DFT results

Task: estimate the r²SCAN+rVV10 result for HfO$_{2}$ in the orthorhombic Pbcn structure (in-plane lattice fixed to the polar phase's (101) plane at +3% biaxial strain, most stable orientation of this phase).
Answer: cell volume divided by the number of cation sites 36.14 Å^3 and σ$_{∥}$ (mean in-plane stress, tensile positive) -1.9 GPa

Task: estimate the r²SCAN+rVV10 result for Al-substituted Pbca Hf$_{0.5}$Zr$_{0.5}$O$_{2}$ (antipolar orthorhombic), Al/(all cations) = 12.5%, compensating O vacancy site fraction = 3.12% (polar-phase (111) in-plane lattice, ε$_{∥}$ = +2%, this phase in its lowest-energy epitaxial orientation, single quasirandom Hf$_{14}$Zr$_{14}$Al$_{4}$O$_{62}$ supercell).
Answer: cell volume divided by the number of cation sites 33.33 Å^3 and σ$_{∥}$ (mean in-plane stress, tensile positive) 5.2 GPa

Q: What does r²SCAN+rVV10 give for polar Pca2₁ HfO$_{2}$ containing Lu on 6.25% of cation sites together with compensating O-site vacancies on 1.56% of O sites ((001) epitaxial film, biaxial strain of 0%, alloy modelled by one Hf$_{30}$Lu$_{2}$O$_{63}$ SQS, spatially uniform switching via a tetragonal structure)?
A: The volume per cation at the transition state is 33.36 Å^3 and the calculated E$_{gap}$ (at the transition state) is 4.26 eV.

Task: estimate the r²SCAN+rVV10 result for polar Pca2₁ HfO$_{2}$ containing Gd on 6.25% of cation sites together with compensating O-site vacancies on 1.56% of O sites (polar-phase (001) in-plane lattice, ε$_{∥}$ = -3%, this phase in its lowest-energy epitaxial orientation, single quasirandom Hf$_{30}$Gd$_{2}$O$_{63}$ supercell).
Answer: cell volume divided by the number of cation sites 33.03 Å^3 and σ$_{∥}$ (mean in-plane stress, tensile positive) -5.2 GPa

Task: estimate the r²SCAN+rVV10 result for BeO with 4.17% cation-site Mg doping in the layered-hexagonal (h-BN-type) phase, layers held planar (unstressed, disorder represented by a single Be$_{46}$Mg$_{2}$O$_{48}$ quasirandom cell).
Answer: cell volume divided by the number of cation sites 16.19 Å^3 and lattice parameter ratio c/a 1.870

Q: What does r²SCAN+rVV10 give for Co-doped zinc-blende ZnO (4.17% of cations replaced) (unstressed, disorder represented by a single Zn$_{46}$Co$_{2}$O$_{48}$ quasirandom cell)?
A: The cell volume divided by the number of cation sites is 23.38 Å^3 and the net spin magnetic moment of the simulation cell, parallel initial spins is 6 μB.

Q: What does r²SCAN+rVV10 give for Pca2₁ HfO$_{2}$ with La on 6.25% and Nb on 6.25% of the cation sites (polar-phase (001) in-plane lattice, ε$_{∥}$ = +2%, this phase in its lowest-energy epitaxial orientation, single quasirandom Hf$_{28}$La$_{2}$Nb$_{2}$O$_{64}$ supercell)?
A: The cell volume divided by the number of cation sites is 34.58 Å^3 and the σ$_{∥}$ (mean in-plane stress, tensile positive) is 5.9 GPa.

Task: estimate the r²SCAN+rVV10 result for antipolar ZrO$_{2}$, orthorhombic, SG 61 (Pbca) (in-plane lattice fixed to the polar phase's (011) plane at +3% biaxial strain, most stable orientation of this phase).
Answer: cell volume divided by the number of cation sites 34.91 Å^3 and σ$_{∥}$ (mean in-plane stress, tensile positive) 11.9 GPa

Task: estimate the r²SCAN+rVV10 result for Ca/Ti co-substituted wurtzite AlN with cation-site fractions of 16.7% Ca and 16.7% Ti ((0001) film, -3% biaxial strain, Al$_{32}$Ca$_{8}$Ti$_{8}$N$_{48}$ SQS cell, homogeneous polarization switching via the h-BN-like structure).
Answer: volume per cation at the transition state 21.33 Å^3, c/a ratio at the transition state 1.573 and calculated E$_{gap}$ (at the transition state) 1.55 eV

Q: What does r²SCAN+rVV10 give for Ca/Sn co-substituted wurtzite GaN with cation-site fractions of 12.5% Ca and 12.5% Sn (no applied stress, one quasirandom Ga$_{36}$Ca$_{6}$Sn$_{6}$N$_{48}$ supercell, lowest-energy route found for polarity inversion of 48 f.u., path unconstrained)?
A: The volume per cation at the transition state is 25.26 Å^3, the c/a ratio at the transition state is 1.607 and the calculated E$_{gap}$ (at the transition state) is 0.88 eV.

Q: What does r²SCAN+rVV10 give for polar orthorhombic (Pca21) HfO2 with La on 6.25% of the cation sites, compensating vacancies on 1.56% of the O sites and uncompensated vacancies on 1.56% of the O sites (stress-free, one quasi-random Hf30La2O62 cell, uniform polarization reversal with the polar and spacer layers swapping roles) (remark: an electronic state is unsure)?
A: The volume per cation at the transition state is 33.90 Å^3 and the calculated E$_{gap}$ (at the transition state) is 1.11 eV.

Q: What does r²SCAN+rVV10 give for polar Pca2₁ ZrO$_{2}$ containing La on 12.5% of cation sites together with compensating O-site vacancies on 3.12% of O sites (polar-phase (111) in-plane lattice, ε$_{∥}$ = 0%, this phase in its lowest-energy epitaxial orientation, single quasirandom Zr$_{28}$La$_{4}$O$_{62}$ supercell) (remark: the best-oriented polar phase is strongly distorted)?
A: The cell volume divided by the number of cation sites is 35.25 Å^3 and the σ$_{∥}$ (mean in-plane stress, tensile positive) is 0.4 GPa.

Task: estimate the r²SCAN+rVV10 result for Sr/Ge co-substituted wurtzite GaN with cation-site fractions of 8.33% Sr and 8.33% Ge (zero external stress, single Ga$_{40}$Sr$_{4}$Ge$_{4}$N$_{48}$ SQS cell, concerted ferroelectric switching via layered hexagonal geometry).
Answer: volume per cation at the transition state 23.30 Å^3, c/a ratio at the transition state 1.377 and calculated E$_{gap}$ (at the transition state) 1.33 eV

Q: What does r²SCAN+rVV10 give for Zn/Hf co-substituted wurtzite Al$_{0.67}$Sc$_{0.33}$N with cation-site fractions of 4.17% Zn and 4.17% Hf (no applied stress, one quasirandom Al$_{28}$Sc$_{16}$Hf$_{2}$Zn$_{2}$N$_{48}$ supercell, lowest-energy route found for polarity inversion of 48 f.u., path unconstrained)?
A: The volume per cation at the transition state is 22.40 Å^3, the c/a ratio at the transition state is 1.268 and the calculated E$_{gap}$ (at the transition state) is 1.84 eV.

Task: estimate the r²SCAN+rVV10 result for Pca2₁ HfO$_{2}$ with Y on 6.25% and Nb on 6.25% of the cation sites (ε = -2% (biaxial), (001) film, Hf$_{28}$Y$_{2}$Nb$_{2}$O$_{64}$ SQS supercell, uniform P reversal, spacer and polar layers trading places).
Answer: volume per cation at the transition state 32.43 Å^3 and calculated E$_{gap}$ (at the transition state) 3.58 eV

Q: What does r²SCAN+rVV10 give for AlN in the NaCl (B1) structure containing 8.33% lithium and 16.7% titanium on the metal sites (unstressed, disorder represented by a single Al$_{36}$Ti$_{8}$Li$_{4}$N$_{48}$ quasirandom cell)?
A: The cell volume divided by the number of cation sites is 17.06 Å^3.

Task: estimate the r²SCAN+rVV10 result for layered hexagonal (held flat) Zn0.67Mg0.33O with In on 4.17% of the cation sites and compensating vacancies on 2.08% of the cation sites (stress-free, one quasi-random Zn29Mg16In2O48 cell).
Answer: cell volume divided by the number of cation sites 22.46 Å^3 and lattice parameter ratio c/a 1.255

Task: estimate the r²SCAN+rVV10 result for polar orthorhombic (Pca21) HfO2 with Ca on 6.25% of the cation sites and compensating vacancies on 3.12% of the O sites ((001) film at -2% biaxial strain, one quasi-random Hf30Ca2O62 cell, uniform polarization reversal through the tetragonal structure).
Answer: volume per cation at the transition state 32.47 Å^3 and calculated E$_{gap}$ (at the transition state) 4.27 eV

Q: What does r²SCAN+rVV10 give for Ca/Hf co-substituted wurtzite AlN with cation-site fractions of 16.7% Ca and 16.7% Hf ((0001) film biaxially strained by -3%, one Al$_{32}$Ca$_{8}$Hf$_{8}$N$_{48}$ SQS, P reversal in 48 f.u., lowest path found, path unconstrained)?
A: The volume per cation at the transition state is 23.76 Å^3, the c/a ratio at the transition state is 1.676 and the calculated E$_{gap}$ (at the transition state) is 2.41 eV.

Task: estimate the r²SCAN+rVV10 result for Na/Y co-substituted wurtzite ZnO with cation-site fractions of 8.33% Na and 8.33% Y (zero external stress, single Zn$_{40}$Na$_{4}$Y$_{4}$O$_{48}$ SQS cell, concerted ferroelectric switching via layered hexagonal geometry).
Answer: volume per cation at the transition state 23.68 Å^3, c/a ratio at the transition state 1.302 and calculated E$_{gap}$ (at the transition state) 1.43 eV

Q: What does r²SCAN+rVV10 give for layered hexagonal (held flat) ZnO with Sc on 12.5% of the cation sites and compensating vacancies on 6.25% of the cation sites (stress-free, one quasi-random Zn39Sc6O48 cell)?
A: The cell volume divided by the number of cation sites is 22.80 Å^3 and the lattice parameter ratio c/a is 1.309.

Q: What does r²SCAN+rVV10 give for polar Pca2₁ Hf$_{0.75}$Zr$_{0.25}$O$_{2}$ containing La on 6.25% of cation sites together with compensating O-site vacancies on 1.56% of O sites (stress-free, one Hf$_{23}$Zr$_{7}$La$_{2}$O$_{63}$ SQS, homogeneous ferroelectric reversal along the tetragonal-mediated path) (remark: the tetragonal structure is distorted)?
A: The volume per cation at the transition state is 34.04 Å^3 and the calculated E$_{gap}$ (at the transition state) is 4.59 eV.